{"formula": "Ba₂Cu₃O₅", "sg": "#65", "xc": "GGA-PBEsol", "density of states within about 0.4 eV of the Fermi level [states/eV per atom]": 0.289}
{"formula": "MgY₂Sc", "sg": "#99", "case": "(110)-oriented surface, 9.9 Å thick film", "xc": "GGA-PBEsol", "density of states within about 0.2 eV of the Fermi level [states/eV per atom]": 1.626}
{"formula": "AlSbSe4", "sg": "C2/m", "case": "neutral Sb-on-Se antisite (next to 1 Al and 2 Sb), 36-atom cell", "xc": "HSE06+D3(BJ)", "density of states within about 0.4 eV of the Fermi level [states/eV per atom]": 0.205}
{"formula": "ZrNb₂Mo", "sg": "#123", "case": "(110)-oriented surface, 4.6 Å thick film", "xc": "r²SCAN", "work function [eV]": 4.3}
{"formula": "Nb₂WTiC₄", "sg": "#160", "case": "neutral C vacancy (next to 6 Nb), 32-site supercell, all Δμ = 0 relative to the elemental phases", "xc": "HSE", "remark": "doubtful: it includes the strain energy of another functional's geometry", "formation energy [eV]": 0.3}
{"formula": "eta-Ti₃Cu₃O", "case": "S atom occupying an O lattice site, 1/4 substitution", "xc": "HSE", "substitution energy [eV]": 2.8}
{"formula": "W₂MoVTe₈", "sg": "#156", "case": "neutral Te vacancy (site 2 of 8), 36-atom supercell", "xc": "r2SCAN+rVV10", "net spin moment of the cell [μB]": 5, "largest spin moment on one atom [μB]": 1.983}
{"formula": "SnGe₄Si", "sg": "#1", "case": "neutral Ge-on-Si antisite (next to 2 Ge and 2 Sn), 24-atom supercell", "xc": "HSE", "density of states within about 0.4 eV of the Fermi level [states/eV per atom]": 0.016}
{"formula": "ZrNiGe", "sg": "Pnma", "case": "(010) surface, 3.9 Å film", "xc": "HSE", "ionization potential [eV]": 4.5}
{"formula": "CaCrMoO₆", "sg": "#8", "xc": "r2SCAN+SOC", "density of states within about 0.4 eV of the Fermi level [states/eV per atom]": 0.245, "largest spin moment on one atom [μB]": 1.658, "largest orbital moment on one atom, in size [μB]": 0.012}
{"formula": "SnPbTi₂O₆", "sg": "#107", "xc": "r²SCAN", "hole mass (harmonic mean over directions) [m_e]": 0.645, "median energy of the optical transitions [eV]": 6.426, "energy of mixing from PbTiO3 and SnTiO3 in the P4mm structure [meV/atom]": -2.939}
{"formula": "TaMoS₄", "sg": "#51", "case": "isolated sheet, 1-layer", "xc": "HISS+SOC", "work function [eV]": 6.3}
{"formula": "LaPd₄In₂", "case": "(101)-cut slab, around 9 Å in thickness, indices relative to the ordered structure's axes, outermost In exchanged for Sn", "xc": "HSE", "calculated band gap [eV]": 0.0}
{"formula": "Sc₃In₂Al₂N₇", "sg": "#166", "case": "Zn atom occupying an In lattice site, x_Zn = 25%", "xc": "GGA-PBEsol", "calculated gap between filled and empty levels [eV]": 0.000}
{"formula": "Zr₂Al₃", "sg": "#43", "case": "W atom occupying a Zr lattice site, 1/12 substitution", "xc": "LDA", "remark": "doubtful: it includes the strain energy of another functional's geometry", "substitution energy [eV]": 1.3}
{"formula": "Ba₇Al₁₀", "sg": "#166", "xc": "r²SCAN", "lattice constant a [Å]": 6.057, "lattice constant c [Å]": 49.40}